Simulation summary

| compound | symmetry | method | remark | formation energy [eV per atom] |
|---|---|---|---|---|
| AgMgSbO4 | I-4 | DFT-PBEsol | - | -1.3 |
| Pb2Sn2Se2STe | Pmmm | mBEEF | - | -0.4 |
| V3PtN | Pm-3m | GAM | - | -0.4 |
| Ca4AsSbO | I4mm | DFT-HSE06 | doubtful: it includes the strain energy of another functional's geometry | -1.8 |
| NaMgTlF4 | I4mm | SevenNet-l3i5 (machine-learned potential) | - | -2.8 |
| Ta4NbWC3 | P3m1 | DFT (LDA) | - | -0.5 |
| La6P2Se3S | C2 | BLYP | doubtful: it includes the strain energy of another functional's geometry | -2.0 |
| ordered InP0.25As0.5Sb0.25 | P-42m | DFT-HSE06 | doubtful: it includes the strain energy of another functional's geometry | -0.3 |
| SrAlLaIn | P4mm | PET-MAD-S 1.6 (machine-learned potential) | - | -0.4 |
| ordered Sc0.6In0.4N | C2/m | DFT-r2SCAN | - | -1.3 |
| YCu5As | P4/mmm | DFT-HSE06 | doubtful: it includes the strain energy of another functional's geometry | 0.1 |
| Ba4Zr3PbO12 | Im-3m | r2SCAN+rVV10 | - | -3.3 |
| SrAuZn3 | I4mm | optB86b-vdW | doubtful: it includes the strain energy of another functional's geometry | -0.4 |
| LaInF6 | Fm-3m | rSCAN | doubtful: it includes the strain energy of another functional's geometry | -3.6 |
| NaMg2InSe2S2 | Fmm2 | vdW-DF3-opt2 | - | -1.1 |
| ordered InP0.8Sb0.2 | I-4m2 | DFT-r2SCAN | - | -0.3 |